Simulation summary

4H-SiC (space group P63mc), interstitial N next to interstitial N, 4H polytype, charge +1, spin 1/2, about C1 symmetry, nucleus: Si with 4 C at 1.85 to 1.90 Å, 2.78 Å from the atom with the most spin / r2SCAN on HSE06 geometries (remark: this charge is never the stable one; the isotropic part lacks core polarization) / isotropic ²⁹Si hyperfine coupling a: -115 MHz / axial ²⁹Si hyperfine coupling b (A∥ = a + 2b): -14.0 MHz
reaction Mo((CH3)3CN)2Cl2(g) + 8 O2(g) → Mo(s) + 8 CO(g) + N2(g) + 2 HCl(g) + 8 H2O(g) / rev-vdW-DF2 (remark: this method missed its lab check, putting depositions too far uphill) / electronic reaction energy: -20.44 eV / reaction free energy with each gas at 1 bar (200 °C): -28.40 eV / reaction free energy with each gas at 1 bar (300 °C): -29.92 eV / reaction free energy with each gas at 1 bar (400 °C): -31.43 eV
reaction Rh(cod)(Cp)* + O* → Rh(Cp)* + cyclo[CH(O)CH2CH2CHCHCH2CH2CH]* on Rh(111), cod: 1,5-cyclooctadiene / optB88-vdW//rev-vdW-DF2 (remark: this method puts whole depositions too far uphill) / reaction energy (each species adsorbed separately): -0.69 eV
[Al(HP2O7)(OH)(H2O)3]− in water, octahedral, singlet, ligand bound by 2 phosphoryl O, protonated at phosphoryl O; ligand, in any protonation state: pyrophosphate / ωB97M-V/SMD//B3LYP-D4 with no outer waters / lowest Wiberg bond order from Al to the ligand's phosphoryl O: 0.43 / highest Wiberg bond order from Al to the ligand's phosphoryl O: 0.46 / Wiberg bond order from Al to hydroxide: 0.50 / lowest Wiberg bond order from Al to water: 0.33 / highest Wiberg bond order from Al to water: 0.34
ZrOsSi (space group Pnma), r2SCAN structure, axes b < a < c / LAK (remark: its Fermi surface is small, so slight doping could change this greatly; it has a gap, or nearly one, in some functional, so may be no metal) / product ρλ of resistivity and mean free path (constant mean free path, along a): 295 ×10⁻¹⁶ Ω m² / product ρλ of resistivity and mean free path (constant mean free path, along b): 312 ×10⁻¹⁶ Ω m² / product ρλ of resistivity and mean free path (constant mean free path, along c): 186 ×10⁻¹⁶ Ω m² / product ρλ of resistivity and mean free path (constant mean free path, from the conductivity's mean over directions): 251 ×10⁻¹⁶ Ω m²
single SnSe sheet adopting the SnS crystal structure, at -1% biaxial strain, in a form with the polar displacement turned along the zigzag axis, on the polar form's lattice / r2SCAN (remark: not checked against measurements) / energy relative to the polar form: 116.41 meV per 4-atom cell
gas-phase reaction Si(NMe2)3(OH) → Si(NMe2)2(OH) + NMe2 / a collision-limit estimate on CCSD(T)//PBE0-D3(BJ) (remark: not checked against measurements) / log10 of an upper bound on the high-pressure rate constant in s⁻¹ (200 °C): -25.9 / log10 of an upper bound on the high-pressure rate constant in s⁻¹ (300 °C): -17.8 / log10 of an upper bound on the high-pressure rate constant in s⁻¹ (400 °C): -12.2
substitutional Mn at a site 3.7 Å below the Cu(110) surface / BEEF-vdW on rescaled rev-vdW-DF2 geometries (remark: the same calculation in rev-vdW-DF2 missed its lab check on pure metals) / substitution energy (Mn taken from a free Mn atom, Cu returned to solid Cu): -2.93 eV
acetone adsorbed on bare anatase TiO2(101), coverage 0.86 per nm², intact / r2SCAN+rVV10 / net Bader charge on the adsorbate: 0.06 e / vacuum level shift on adsorption: -1.09 eV
bare non-crystalline InGaZnO4, O atom (bonded to Ru) of intact adsorbed RuO4, coverage 0.86 per nm² / r2SCAN on r2SCAN+rVV10 geometries (remark: one small patch, and a learned potential made the glass) / Bader charge of O (ground state): -0.47 e
gas-phase dissociative ionization e⁻ + HfI(NMe2) → Hf(NMe2) + I⁺ + 2 e⁻ / CCSD(T)//ωB97X-D3(BJ) (remark: not checked against measurements; includes a large, rough spin-orbit shift) / thermochemical threshold energy at 0 K: 13.94 eV
C2/Ir(211) / rev-vdW-DF2 / net Bader charge on the adsorbate: -0.67 e / work function change on adsorption (one adsorbate per 1.09 nm²): 0.06 eV / highest harmonic wavenumber of the adsorbate: 1151 cm-1
intermediate in the aqueous cleavage of the Si-O bond of Si(OH)2F-OSiH3 (a cluster model of SiO2) by F⁻ with NH4⁺, 3 further explicit waters, etchant at 1 mol/L, its parts already together, associative path; at this point: adduct / ωB97M-V/SMD//B3LYP-D4 / Si-O Wiberg bond order (bond to the leaving group): 0.67 / intrinsic atomic orbital charge on the central Si: 1.95 e / intrinsic atomic orbital charge on the leaving O: -1.03 e
stack of two antiparallel PtSe2 monolayers slipping from the AbC AcB to the AbC BaC stacking sequence, at +4% biaxial strain, sites lettered from the bottom, anions in capitals / rev-vdW-DF2 (remark: not checked against measurements; sensitive to the choice of valence shells) / interlayer binding energy: 23.81 meV/Å² / sliding barrier: 35.33 meV per unit cell / sliding barrier per area: 2.736 meV/Å² / peak interlayer shear stress: 615 MPa
Si3Ge (P-4m2) with P on 4.17% of the Si sites (1.5×10²¹ cm⁻³), ordered alloy, periodic array of neutral dopants, site beside 4 Si, at the undoped r2SCAN lattice, site symmetry -42m / r2SCAN (remark: not checked against measurements; another form is close in energy, and other methods may prefer it) / mean nearest-neighbor distance of P: 2.349 Å / displacement of P from the lattice site: 0.00 Å / mean nearest-neighbor distance of the replaced atom in the undoped host: 2.362 Å
gas-phase ion-pair formation e⁻ + CHF2CF2CH2F → CH2FCF2⁻ (as loosely held pieces) + CHF2⁺ + e⁻, parent molecule: 1,1,2,2,3-pentafluoropropane / r2SCAN-D4//ωB97X-D3(BJ) (remark: not checked against measurements) / thermochemical threshold energy at 0 K: 10.38 eV
the reaction CO* → C* + O* on Ru(10-15) precovered with 14.8 O per nm², 1.35 nm² cell / harmonic transition-state theory on optB88-vdW//rev-vdW-DF2 (remark: the same calculation in rev-vdW-DF2 missed its lab check on clean surfaces' barriers; the surface itself rearranges; the layer rearranges into a higher form than its reference, and a lower one may exist; the barrier may be too high, as the path starts above the reactants' lowest state; the search may have missed a lower arrangement of the layer) / log10 of the backward rate constant in s⁻¹ (300 °C, per site at unit coverages): 6.1
alpha-Al2O3 (space group R-3c), rhodium atom occupying an aluminum lattice site, net spin 1 μB at charge +1 and 0 μB at charge 0 / DD-r2SCAN (remark: such barriers missed their lab check, and real ones can be far lower) / classical capture barrier from the configuration-coordinate curves (hole capture at charge 0): 0.55 eV / Marcus capture barrier (hole capture at charge 0): 0.51 eV
amorphous In-Ga-Zn-O (In:Ga:Zn = 5:1:6), O atom (bonded to 1 In and 3 Zn; 3.89 Å from the defect) at interstitial H (charge +1; as a hydroxyl; nearest metals Zn at 2.3 Å, In at 2.4 Å, In at 2.5 Å, Zn at 2.6 Å and In at 3.0 Å) / HSE06 on r2SCAN geometries (remark: such values missed their lab check; a learned potential made the glass) / quadrupole coupling C_Q of ¹⁷O: 2.25 MHz
Sc3TlB (space group Pm-3m), r2SCAN structure / PBEsol + Boltzmann transport with a constant mean free path (remark: the same calculation in r2SCAN missed its lab check) / apparent carrier density from the size of the mean Hall coefficient at 295 K: 1.24 ×10²² cm⁻³ / Hall mobility at 295 K per nm of mean free path: 2.72 cm²/(V s)
gaseous InFCl2, name: dichlorofluoroindium / B2GP-PLYP-D3(BJ)//ωB97X-D3(BJ) (remark: not checked against measurements) / vertical ionization energy: 12.04 eV / adiabatic ionization energy: 11.34 eV / vertical electron affinity: 1.24 eV / adiabatic electron affinity: 2.44 eV / anion vertical detachment energy: 3.50 eV
amorphous SiO2 surface with OH at an areal density of 4.1 nm⁻², C atom (in a molecule with no bond to the surface; bonded to 2 H, O and C; C-O 1.44 Å, C-C 1.51 Å) of intact adsorbed (3-aminopropyl)triethoxysilane, coverage 0.69 per nm² / r2SCAN ΔSCF on r2SCAN+rVV10 geometries (remark: not checked against measurements; one small patch, and a learned potential made the glass; the surface is metastable, as it has a lower form) / core-level C 1s binding-energy shift (relative to C bonded to 2 H, O and C in gaseous APTES): 0.12 eV / initial-state part of the C 1s shift (relative to C bonded to 2 H, O and C in gaseous APTES): 0.86 eV / final-state (screening) part of the C 1s shift (relative to C bonded to 2 H, O and C in gaseous APTES): -0.74 eV
gas-phase reaction InH3(py) → InH3 + pyridine, py: pyridine / r2SCAN-D4//PBE0-D3(BJ) (remark: this method missed its lab check) / bond dissociation enthalpy at 298 K: 83.9 kJ/mol
anatase-phase TiO2 with 1 Mg substituted for Ti and 1 O atom removed in a cell of 12 formula units, lowest arrangement found, stress-free, space group P1 / PBEsol (remark: not checked against measurements) / lowest zone-center optical phonon (35-atom cell, no LO-TO splitting): 76 cm-1 / highest zone-center optical phonon (35-atom cell, no LO-TO splitting): 900 cm-1
amorphous In-Zn oxide (In:Zn = 1:3), Zn atom (neighbours O at 1.97, 1.98 and 2.03 Å; H at 1.68 Å; nearest metal Zn at 2.91 Å; 1.68 Å from the defect) at an O vacancy holding one H (charge +1; as H on metal; the missing O was bonded to 1 In and 3 Zn; nearest metals Zn at 2.0 Å, Zn at 2.0 Å, In at 2.4 Å, Zn at 2.4 Å and Zn at 3.2 Å) / HSE06 ΔSCF on r2SCAN geometries (remark: not checked against measurements; a learned potential made the glass; without the cell's charged background, about 0.2 eV higher per unit of positive charge) / core-level Zn 2p binding-energy shift (relative to its element's mean in the defect-free film): 0.41 eV
bare W(110), bis(ethylbenzene)molybdenum adsorbed on a full inhibitor layer of butanethiol (bound by BuSH → C4H9* + S* + ½ H2; 2.7 per nm²), 1.48 nm² cell / rev-vdW-DF2//r2SCAN+rVV10 (remark: not checked against measurements; a structure isn't fully relaxed) / molecular adsorption energy (negative if bound): -0.84 eV
C (space group Fd-3m), interstitial fluorine atom, charge +1, no free-carrier scattering, 1e20 defects/cm³, 300 K, relaxation-time approximation / HSE06 (partly with r2SCAN force constants) + T-matrix and Boltzmann transport (remark: the same calculation in r2SCAN missed its lab check on dopants that give free carriers; from a small supercell, whose images affect the defect strongly; rough, as an atom is too loosely held to be harmonic) / phonon frequency (below which 50% of the heat is carried): 7.0 THz / phonon mean free path (below which 50% of the heat is carried): 1300 nm
N_O defect in amorphous Ga2O3 / HISS (remark: a learned potential made the glass; not checked against measurements, and a related check on crystals missed; a single hole may be bound too weakly) / standard deviation over sites of the effective correlation energy U: 0.63 eV
Ge–N bond-breaking step in wet etching of surface-oxidized germanium nitride by aqueous HF with H3O⁺ (Ge(OH)3-NH2 cluster), 3 further explicit waters, etchant at 1 mol/L, its parts already together, associative path / PBE0-D3(BJ)/SMD//B3LYP-D4 (remark: this method missed its lab check; in ωB97M-V/SMD it lies below a neighboring minimum, so is no barrier from that side) / Gibbs energy of the first transition state relative to the separated reactants (Ge-F forms and H transfer, 25 °C): -14.5 kJ/mol
isolated Al⁰–Rh⁰ atom pair, lowest electronic state found, relative to the separate atoms / scalar-relativistic r2SCAN (remark: not checked against measurements) / interaction energy (1.1 Å apart): 57.68 eV / interaction energy (1.2 Å apart): 34.55 eV / interaction energy (1.3 Å apart): 20.21 eV / interaction energy (1.4 Å apart): 11.26 eV / interaction energy (1.5 Å apart): 5.604 eV / interaction energy (1.6 Å apart): 2.014 eV
F-Si(100) surface (2×1, 1 F on each dimer atom), etch step (*Si)2(*SiF)SiF + HF(g) → (*Si)2SiF2 + *SiHF (HF breaking the Si-Si dimer bond; doped with As; As in place of a subsurface Si, two bonds from the site), 1.18 nm² cell / transition-state theory on RPBE//r2SCAN+rVV10 (remark: r2SCAN+rVV10 missed its lab check on barriers; a state is metallic, and so sensitive to the k-mesh; for very heavy doping, and the dopant's effect is uncertain by about 0.1 eV) / log10 of the rate of crossing the barrier in s⁻¹ (from the gas at 1 Torr, per free site, 25 °C): -22.3 / log10 of the rate of crossing the barrier in s⁻¹ (from the gas at 1 Torr, per free site, 250 °C): -11.4 / log10 of the rate of crossing the barrier in s⁻¹ (from the gas at 1 Torr, per free site, 600 °C): -5.4
β-Si3N4(0001) with 6.0 OH and 6.0 NH per nm², reaction EtOH → OEt* + H* (by O-H scission, opening one of the surface's Si-N bonds; EtOH = ethanol), 1.50 nm² cell / rev-vdW-DF2//r2SCAN+rVV10 (remark: r2SCAN+rVV10 missed its lab check on barriers; the slab has a lower form) / activation barrier (from the adsorbed state): 2.25 eV / transition-state energy (relative to the separated reactants): 1.52 eV